When Ba2MgBr6 in P-3m1 is calculated with GLLB-SC, the effective mass of electrons is 0.46 m₀. When Ni5Mg4Ga in P4/m is calculated with PET-OMat-S (machine-learned potential), the stiffness matrix element C44 is 74.96 GPa. We ran PBE+D3 on a two-dimensional crystal of CdHgBr4 and found that its effective mass of electrons is 0.48 m₀. When RuPt2NiSi4 in Pm is calculated with WC, the density of states within about 0.2 eV of the Fermi energy is 0.354 states/eV per atom, the spin polarisation near the Fermi level is -0.29 % and the largest on-site spin moment is 0.191 Bohr magnetons. We ran RPBE on In3Ga3B2N8 in P3m1 and found that its calculated band gap is 0.15 eV. When PbFe2ZrO6 in R3 is calculated with SevenNet-l3i5 (machine-learned potential) (remark: without LO-TO splitting), the highest-frequency Γ mode without LO–TO splitting is 628 cm^-1. We ran DFT (LDA) on W3MoSe6Te2 in Pmm2 (+3.6% shear strain between [010] and [001]) and found that its hole eff. mass (directional harmonic avg.) is 0.979 m₀. We ran DFT-PBE on Y3VB7 in Cmcm and found that its ΔHf is -0.63 eV/atom. We ran PET-OMAD-S (machine-learned potential) on NiHI in P6_3/mmc (-1.5% uniaxial strain along [0001]) and found that its volume per atom is 16.7 Å^3/atom. When Pb2ZrGeN4 in Cm is calculated with optB88-vdW, the volume per atom is 17.2 Å^3/atom. When ReMoS2Se2 in P-6m2 is calculated with DFT-PBE (remark: doubtful: it includes the strain energy of another functional's geometry), the ΔHf is -0.45 eV/atom. We ran DFT (LDA) on nickel(II) hexafluoroantimonate in P-1 and found that its total magnetic moment per atom is 0.13 μB per atom. In experiments on SiO2 (P3221), the electronic permittivity is 2.4 (α-quartz), the refractive index is 1.544 (quartz, at 589 nm, birefringent) and the size of the birefringence is 0.009 (quartz (amethyst), single crystal). We ran DFT-PBE on α-quartz SiO2 in P3221 and found that its lowest zone-centre optic mode frequency (negative when imaginary) is 112.3 cm^-1, its average electronic part of the relative permittivity is 2.418, its polarization-averaged long-wavelength refractive index is 1.555 and its extraordinary minus ordinary refractive index is 0.009. We ran WC on Co6Pd in C2/m (-3% biaxial strain in the (100) plane, other dimensions held) and found that its density of states within about 0.2 eV of the Fermi energy is 1.004 states/eV per atom, its spin polarisation near the Fermi level is -67.75 % and its largest on-site spin moment is 1.639 Bohr magnetons. We ran PBE+D3(BJ) on WMoS3Se in P3m1 and found that its a-axis length is 3.180 angstrom, its c-axis length is 12.26 angstrom, its crystal density is 7.036 g/cm^3 and its mean NN distance is 2.425 angstrom. When In2GaAsSb2 in C2 (C2 order with 56% unlike pairs) is calculated with DFT-PBEsol, the density of states within about 0.4 eV of the Fermi energy is 0.505 states/eV per atom and the E − E(Imm2 ordering) is 6.069 meV atom⁻¹.